First-principles data

At the r2SCAN + Boltzmann transport with a constant relaxation time level, monoclinic intermetallic Ca<sub>5</sub>Au<sub>2</sub> [C2/c, No. 15] (crystal structure from r²SCAN, cell edges b, c, a in order of increasing length) (remark: this method missed its lab check on Hall coefficients for a constant mean free path; the mean Hall coefficient's sign depends on the scattering that is assumed) shows an orientation-averaged normal Hall coefficient at 295 K (low field, negative for n-type conduction) of -0.453 ×10⁻¹⁰ m³/C.